{"formula": "TlBr", "case": "2D form", "xc": "SCAN", "remark": "without LO-TO splitting", "highest-frequency Γ mode without LO–TO splitting [cm⁻¹]": 114}